Simulation summary

r²SCAN ΔSCF on r²SCAN+rVV10 geometries predicts that a surface Ru atom (bonded to 6 Al and 4 Ru, and to 2 Cl of the adsorbate; 0.2 Å above the adsorbate-free surface's top heavy atom) beside reacted WCl6 (split into Cl4W (on Al and Ru) and 2 × Cl (on Al and Ru)) on bare RuAl(110) (coverage 1.00 per nm²) (remark: its lab check passed, but had no case like this; other products may be lower) has a Ru 3d5/2 core-level shift with respect to the substrate line of 0.21 eV, a Ru 3d5/2 CLS in the initial-state approximation, relative to the substrate peak of 0.38 eV and a relaxation contribution to the Ru 3d5/2 chemical shift with respect to the substrate peak of -0.17 eV.